First-principles data

r2SCAN gives Li$_2$MgZr$_2$Cd (#156) a net moment of 0.00 μB per atom.
r2SCAN gives ZrB$_4$ (#127) a net moment of 0.00 μB per atom.
r2SCAN gives DyRh3PtPb (R3m) (remark: 4f moments left out) a net moment of 0.00 μB per atom.
r2SCAN gives Sb$_2$O$_2$S (#139) a net moment of 0.00 μB per atom.
r2SCAN predicts that Be2(BF4)F3 (C2) has a net moment of 0.00 μB per atom.
HSE06 predicts that EuCrO$_2$ (#123) has a net moment of 0.00 μB per atom.
HSE06 gives LiAlC (#216) a net moment of 0.00 μB per atom.
r²SCAN0 gives NaBF$_4$ (sodium fluoborate) (#88) a net moment of 0.00 μB per atom.
r²SCAN+rVV10 predicts that Li2ThF6 (P321) has a net moment of 0.00 μB per atom.
HSE06 predicts that CaZn(CO3)2 (P-4) has a net moment of 0.00 μB per atom.
r2SCAN predicts that Cs$_2$NaP (#194) has a net moment of 0.00 μB per atom.
PBE predicts that Rb$_2$Pd$_3$S$_4$ (#69) has a net moment of 0.00 μB per atom.
r2SCAN gives LiF (lithium fluoride) (#223) a net moment of 0.00 μB per atom.
r²SCAN+rVV10 predicts that CsV$_2$F$_6$ (#74) has a net moment of 0.56 μB per atom.
r2SCAN predicts that CaPt$_3$Ge$_2$ (#191) has a net moment of 0.00 μB per atom.
PBE predicts that LaBi$_3$O$_6$ (#159) has a net moment of 0.00 μB per atom.